bare Ru(0001) surface, bis(cyclopentadienyl)ruthenium adsorbed on a full inhibitor layer of trimethoxy(propyl)silane (bound by Si(nPr)(OMe)3 → SiC6H15O3* + ½ H2; 1.9 per nm²), 1.57 nm² cell | r2SCAN+rVV10 | shortest distance from the molecule's Ru to an inhibitor's H 3.02 Å | h(Ru) of the precursor above the uppermost heavy atom of the unperturbed layer 1.4 Å | Q<sub>Bader</sub>(adsorbate) 0.01 e